First-principles data

According to PET-MAD-S 1.6 (machine-learned potential), Cd3Zn2STe4 in Cm, monoclinic (ε_biax = -1.2% in the (010) plane) has an E_strained − E_unstrained of 1.997 meV/atom and an avg. in-plane stress (+ = tension) of -0.900 GPa.
According to DFT (r2SCAN), In5P2As3 in I-4m2, tetragonal has a conduction-band effective mass of 0.03 m_e.
According to DFT (LDA), SiBr4 in I-42m, tetragonal (external pressure of 1 GPa) has a lowest optical-branch frequency at the BZ center (negative for an imaginary mode) of 53.43 cm^-1.
At the DFT (PBEsol) level, NiCuGa2 in I-4m2, tetragonal shows a formation energy from the elements of -0.22 eV atom⁻¹.
According to hybrid DFT (HSE06), FrPdSe2 in Cmcm, orthorhombic has a formation energy from the elements of -0.60 eV atom⁻¹.
According to SevenNet-0 (machine-learned potential), Ta2WCu in Fm-3m, cubic (remark: without LO-TO splitting) has a highest phonon wavenumber at q = 0 (without LO–TO splitting) of 136 cm^-1.
According to PET-OMat-S (machine-learned potential), Pt2Ni4AlGe5 in I4/mmm has a formation energy from the elements of -0.16 eV atom⁻¹.
At the MACE-MPA-0 (machine-learned potential) level, Nb4Ag3 in P6/mmm, hexagonal (remark: without LO-TO splitting) shows a highest phonon wavenumber at q = 0 (without LO–TO splitting) of 250 cm^-1.
At the DFT (PBEsol) level, Sr2CAs2ClBr in Cm, monoclinic (ε_[010] = -1%, uniaxial) shows a V/N of 28.3 A^3/atom.
At the evGW0@PBEsol level, CsInO2 in R-3m (on the lattice of RbInO2) shows a calculated E_gap of 4.02 eV.
According to optB88-vdW, CaCuP in P6_3/mmc, hexagonal (remark: doubtful: the average over energy may be far from the value at the Fermi level itself, and can even change the other way) has a DOS near EF (about ±0.2 eV) of 0.092 states/eV per atom.
At the DFT (r2SCAN) level, HfNi6Al in P4/mmm, tetragonal shows a V/N of 11.8 A^3/atom.
According to hybrid DFT (HSE06), Ag2CdSnS2Se2 in Fmm2, orthorhombic has a V/N of 26.5 A^3/atom.
According to hybrid DFT (HSE06), Mg3Ir2ZnSi2 in P3m1, trigonal has a calculated E_gap of 0.00 eV.
At the rVV10 level, SnSe in I4/mmm, tetragonal (external pressure of 2 GPa) shows a DOS near EF (about ±0.2 eV) of 0.143 states/eV per atom.
At the GW (G0W0 from r²SCAN) level, ZnTe in P6_422, hexagonal shows a calculated lowest direct bandgap of 1.478 eV. In the lab, ZnTe (sphalerite, F-43m) shows a band gap of 2.2 eV.
According to PET-MAD-S 1.6+D3(BJ) (machine-learned potential), K3GeSe3 in C2/m, monoclinic (ε_biax = -2.4% in the (010) plane) has a V/N of 29.8 A^3/atom.
At the PBEsol+DMFT level, VS in Cm shows a max. long-lived d moment (PM state) of 0.292 μ_B, a largest instantaneous d-shell magnetic moment of 1.913 μ_B and a quasiparticle mass renormalization of 1.398.
According to DFT (PBEsol), ZrMoN2 in Amm2 has a Debye temperature (elastic) of 705.2 K.
At the DFT (PBEsol) level, SnHg2TeSSe in P2_1, monoclinic (remark: doubtful) shows a volumetric mass density of 6.965 g/cm3.
At the HSE06+D3(BJ) level, alpha-GaTe (ε_[010] = +3%, uniaxial) shows a calculated E_gap of 1.36 eV. Experimentally, unstrained GaTe (layered, C2/m) has a band gap of 1.8 eV (0 K).
According to DFT (PBEsol), SnSi2 in I41/amd has a V/N of 24.4 A^3/atom.
According to SOGGA11, Hf2SSe3 in P-3m1, trigonal has a hole conductivity effective mass (directional harmonic mean) of 0.289 m_e.
According to r²SCAN+rVV10, SrPtZn in P4/nmm, tetragonal has a formation energy from the elements of -0.72 eV atom⁻¹.
At the DFT (r2SCAN) level, NaBrF2 in P63/mmc shows a volumetric mass density of 3.235 g/cm3, an average nearest-neighbor distance of 2.088 Å, a lattice constant a of 3.765 Å, a cell parameter along the c axis of 11.78 Å and an avg. NN distance at the Br site (2 neighbors) of 1.992 Å.
At the PET-OMAD-S (machine-learned potential) level, Ba2AuSi in R3m, rhombohedral shows a formation energy from the elements of -0.55 eV atom⁻¹.
According to SG4, BeZn3Te4 in I-42m has a V/N of 26.2 A^3/atom.
According to r²SCAN+rVV10, NiAuSn in I4/mmm, tetragonal (ε_[100] = +1.5%, uniaxial) has a DOS near EF (about ±0.2 eV) of 0.636 states/eV per atom, an E_strained − E_unstrained of 1.255 meV/atom and an axial stress under uniaxial loading (tensile positive) of 1.568 GPa.
At the DFT (r2SCAN) level, LaAgOSe in P4/nmm, tetragonal (ε_[001] = -2%, uniaxial) shows a mean strain normal to the load axis of 0.526 %.
According to DFT (PBEsol), wurtzite SiGe in P6_3mc, hexagonal (+2.4% [11-20]/[0001] shear strain) has a lowest optical-branch frequency at the BZ center (negative for an imaginary mode) of 65.99 cm^-1.
According to DFT (r2SCAN), V6AlZn in Amm2, orthorhombic has a V/N of 13.5 A^3/atom.
According to hybrid DFT (HSE06), TaW3Mo4 in Pmmm has a formation energy from the elements of -0.09 eV atom⁻¹.